Simulation summary

Q: What does r²SCAN give for a (1 1 0)-oriented surface of MoB₄ (Immm) (12.6 Å thick layer)?
A: The DOS near E_F (about ±0.2 eV) is 0.201 states/eV per atom.